Computed values

r2SCAN on r2SCAN+rVV10 geometries run on 2H-WS2 (space group P63/mmc) doped with 2.3×10²¹ cm⁻³ vanadium occupying 12.5% of the tungsten sites, layered bulk, neutral dopants in a periodic supercell, undoped r2SCAN+rVV10 lattice parameters, without SOC (remark: not checked against measurements) finished: mean energy of the majority-spin V d level in the conduction band (above the valence band edge) = 1.75 eV, bottom of the majority-spin V d level in the conduction band (above the valence band edge) = 0.970 eV, top of the majority-spin V d level in the conduction band (above the valence band edge) = 2.66 eV, filling of the majority-spin V d level in the conduction band = 0.0 %, share on V of the majority-spin V d level in the conduction band = 46 %
r2SCAN on r2SCAN+rVV10 geometries run on 2H-MoSe2 (P63/mmc) with V on 12.5% of the Mo sites (2.0×10²¹ cm⁻³), bulk layered crystal, periodic array of neutral dopants, at the undoped r2SCAN+rVV10 lattice, no spin-orbit coupling (remark: not checked against measurements) finished: mean energy of the majority-spin V d level in the conduction band (above the valence band edge) = 1.43 eV, bottom of the majority-spin V d level in the conduction band (above the valence band edge) = 0.840 eV, top of the majority-spin V d level in the conduction band (above the valence band edge) = 2.45 eV, filling of the majority-spin V d level in the conduction band = 0.0 %, share on V of the majority-spin V d level in the conduction band = 39 %